First-principles data

When a defect pair of a substitutional Zn impurity at the Al site and a substitutional Y impurity at the Al site in corundum (Al2O3) (charge 0, spin 1/2, about C1 symmetry, nucleus: O with 2 Al at 1.83 to 1.90 Å, 1 Zn at 2.05 Å and 1 Y at 2.10 Å, 2.3 Å from the atom with the most spin) is calculated with DD-PBE0 on HSE06 geometries, the ¹⁷O hyperfine coupling (A_xx + A_yy + A_zz)/3 is -44.7 MHz, the ¹⁷O dipolar hyperfine coupling T (A∥ = a_iso + 2T) is -27.9 MHz, the ¹⁷O quadrupole coupling constant is 3.36 MHz and the atomic spin population (Voronoi partitioning) is 0.161 electrons.
We ran hybrid DFT (HSE06) on a defect pair of a substitutional Si impurity at the Hf site and a substitutional Mg impurity at the Hf site in baddeleyite-type HfO2 (charge -1, spin 1/2, about C1 symmetry, nucleus: O with 1 O at 2.08 Å and 3 Hf at 2.09 to 2.15 Å, 2.08 Å from the atom with the most spin) (remark: this charge is never the stable one) and found that its ¹⁷O hyperfine coupling (A_xx + A_yy + A_zz)/3 is -79.8 MHz, its ¹⁷O dipolar hyperfine coupling T (A∥ = a_iso + 2T) is -73.2 MHz, its ¹⁷O quadrupole coupling constant is -5.72 MHz, its η_Q is 0.23, its atomic spin population (Voronoi partitioning) is 0.439 electrons and its s contribution to the site's PAW-sphere spin magnetisation is 0.013 electrons.
We ran r2SCAN on HSE06 geometries on Li on Zr's site in monoclinic ZrO2 (space group P21/c) (charge -2, spin 1/2, about C1 symmetry, nucleus: O with 2 Zr at 2.17 to 2.23 Å and 1 Li at 2.18 Å, with the most spin) (remark: this charge is never the stable one; in a test radical the isotropic part was over 25% off the all-electron value) and found that its ¹⁷O hyperfine coupling (A_xx + A_yy + A_zz)/3 is -91.0 MHz and its ¹⁷O dipolar hyperfine coupling T (A∥ = a_iso + 2T) is -123 MHz.